First-principles data

DFT (PBEsol) gives tetragonal AuSbSn in P4/nmm a mean density of states in a window of roughly ±0.2 eV centred on EF of 0.410 states/eV per atom, a direction-averaged ωp of 6.927 eV, a Drude ħω_p (ab-plane component) of 7.414 eV, a free-carrier plasma energy in the c direction of 5.832 eV, an orientationally averaged ρλ figure of merit of 10.53 10⁻¹⁶ Ω m² and an ab-plane ρ × λ of 9.489 10⁻¹⁶ Ω m².

r2SCAN meta-GGA predicts that SrMgAg2AlIn in C2/m has an atomic volume of 23.7 Å3/atom.

MACE-MPA-0 (machine-learned potential) predicts that orthorhombic TiWCoCu in Pmmm (uniaxially strained by -1% along [001]) has an atomic volume of 13.5 Å3/atom.

HSE06 hybrid DFT gives orthorhombic RbNaMgZnAs₂ in Pmm2 an excess enthalpy over a mechanical mixture of P4mm RbNaMg₂As₂ and P4mm RbNaZn₂As₂ of -6.987 meV per atom.

PBEsol+D3(BJ) gives tetragonal Ca₂SSe in P4/mmm a calculated band-gap energy of 2.11 eV.

r2SCAN meta-GGA predicts that BaSrBi2O2Te3 in Cm (remark: doubtful) has a hole eff. mass (directional harmonic avg.) of 0.302 m0.

HSE06 hybrid DFT gives orthorhombic Zn₆S₅Se in Pmm2 a calculated band-gap energy of 2.91 eV.

HSEsol gives tetragonal InBN₂ in P4̄m2 a calculated band-gap energy of 2.00 eV.

DFT (PBEsol) gives SrRhF6 in R-3 a minimum optical phonon frequency ω_min at the Γ point (imaginary modes negative) of 73.91 1/cm.

DFT (PBEsol) predicts that tetragonal BaHfN₂ in I4̄2d has an elastic constant C13 of 75.62 GPa, an elastic constant C33 of 80.81 GPa, an elastic constant C44 of 39.33 GPa, a Poisson's ratio (Hill) of 0.346, a longitudinal sound velocity vl (polycrystalline) of 4.137 km s⁻¹ and a transverse sound velocity vt of the polycrystalline aggregate of 2.007 km s⁻¹.

rev-vdW-DF2 gives Nb2Pd in Fmmm (+0.5% biaxial strain in the (100) plane) a mean density of states in a window of roughly ±0.2 eV centred on EF of 0.724 states/eV per atom, a mean Fermi speed of 5.056 10⁵ m/s, a total energy per atom referenced to zero strain of 0.475 meV per atom and a half-trace of the in-plane stress tensor (compression negative) of 0.783 GPa.

r2SCAN meta-GGA predicts that antiperovskite Ca₃SnO in Pm3̄m (-4.5% axial strain along [111] at fixed cross-section) has a minimum optical phonon frequency ω_min at the Γ point (imaginary modes negative) of 114.2 1/cm.

HSE06 hybrid DFT predicts that trigonal V₅Mo in P3̄m1 (+2.4% (0001) biaxial strain, out-of-plane dimension fixed) (remark: without LO-TO splitting) has a top zone-centre optical mode of 274 1/cm.

DFT (PBEsol) gives cubic Cs₂AgRhF₆ in Fm3̄m a shear modulus (VRH average) of 16.36 GPa, a Young's modulus E in the Hill approximation of 44.42 GPa, an elastic constant C11 of 74.14 GPa, an elastic constant C12 of 41.07 GPa and an elastic constant C44 of 16.24 GPa.

r2SCAN meta-GGA predicts that cubic Sc₄PS₃ in Pm3̄m has a longitudinal sound velocity vl (polycrystalline) of 7.367 km s⁻¹, a transverse sound velocity vt of the polycrystalline aggregate of 4.271 km s⁻¹ and an elastic Debye temperature θD of 538.3 K.

DFT (PBEsol) predicts that La3YBi4 in Cmmm (+2.25% shear strain between [100] and [001]) (remark: without LO-TO splitting) has a top zone-centre optical mode of 148 1/cm.